DFT results

Crystal  Space group  Case  Theory  CBM effective mass [m_0]  experimental value
SnGeO4  I-4  -  r2SCAN+rVV10, without spin-orbit coupling, over all directions  0.49  -
AgZn3GaS5  P1  -  HSE06 with spin-orbit coupling where it matters, over all directions  0.21  -
ilmenite-type magnesium metagermanate  -  -  HSE06 with spin-orbit coupling where it matters, over all directions  0.36  -
CaMoN3  C2/m  -  r2SCAN, without spin-orbit coupling, over all directions  2.78  -
BiSbTe2S  R3m  -  HSE06 with spin-orbit coupling where it matters  0.19  -
zinc cyanamide  I-42d  -  HSE06 with spin-orbit coupling where it matters, over all directions  0.79  -
defect chalcopyrite zinc indium selenide  -  -  HSE06 with spin-orbit coupling where it matters, over all directions  0.16  -
Hg2SnSe4  I-4  -  HSE06 with spin-orbit coupling where it matters, over all directions  0.11  -
wurtzite CdS  P63mc  carriers: electrons  HSE06 with spin-orbit coupling where it matters  0.18  electron mass 0.2 m_e (0 K)
Ga2S5  C2/c  -  r2SCAN, over all directions  0.56  -
ZnIn2GeP4  I-42m  -  HSE06 with spin-orbit coupling where it matters, over all directions  0.22  -
rutile-type zirconia  P4_2/mnm  -  r2SCAN  0.99  -
Ba3Ge2Sb4  P2_1/c  -  HSE06 with spin-orbit coupling where it matters, over all directions  0.65  -
TiSb12O20  I23  -  r2SCAN, without spin-orbit coupling, over all directions  1.00  -
CuAl3P2Se2  P-4m2  -  HSE06 with spin-orbit coupling where it matters, over all directions  0.44  -
MgIn2SnAs4  I-42m  -  HSE06 with spin-orbit coupling where it matters, over all directions  0.07  -